DFT results

| Formula | Space group | Theory | Remark | Result |
|---|---|---|---|---|
| C3H9ISn | P21/m, No. 11 | vdW-DF-cx | doubtful | hole mass (harmonic mean over directions) 3.594 m_e |
| InAlNSb | P3m1, No. 156 | PBEsol | - | density of states within about 0.2 eV of the Fermi level 0.242 states/eV per atom |